## freestanding (011)-oriented ZrO2 thin film 8 cation layers thick, cut from the ferroelectric orthorhombic Pca2_1 phase, polarization along c, fluorine substituted for oxygen 2:1 on both surfaces, 2 O replaced per surface per 38 Å² cell
one-shot HSE06 on r2SCAN+rVV10 orbitals and geometries results
remark: not checked against measurements; it may have no barrier to the lower form; only metastable; the k-mesh can miss a band edge
depth of the bulk conduction band minimum below the vacuum level of the positive polar face: 3.94 eV
EA (bulk band edge, negative polar face): 5.40 eV

## a free-standing (111) film of 8 cation layers cut from monoclinic (P21/c) Hf0.5Zr0.5O2, Hf and Zr in alternate planes, with 4 × (O replaced by 2 F) on each face per 49 Å² cell
r2SCAN+rVV10 results
remark: not checked against measurements; the k-mesh can miss a band edge
E_vac − E_CBM(bulk) at the surface with the higher vacuum level: 5.61 eV
bulk-referenced electron affinity (lower-vacuum-level side): 5.59 eV

## freestanding (111)-oriented HfO2 thin film 6 cation layers thick, cut from the ferroelectric orthorhombic Pca2_1 phase, 1×2 slab, polar c axis, OH⁻ and H⁺ adsorbed on the positive and negative faces respectively, 2 of each per 90 Å² cell
r2SCAN+rVV10 results
remark: not checked against measurements; sensitive to the arrangement of H; the k-mesh can miss a band edge
depth of the bulk conduction band minimum below the vacuum level of the positive polar face: 1.89 eV
EA (bulk band edge, negative polar face): 1.52 eV